First-principles data

According to r2SCAN meta-GGA, the (021) surface of Y2FeCo2 (space group Cmce) has an E_surf of 1.41 J m-2. According to r²SCAN+rVV10, the (112) surface of Li2SrBi2 (space group P4/nmm) has an E_surf of 0.61 J m-2. According to r2SCAN meta-GGA, RhNbGe(112) (space group No. 62) has an E_surf of 2.02 J m-2. According to r²SCAN+rVV10, hexagonal Pd2Ge(11-21) has an E_surf of 1.57 J m-2.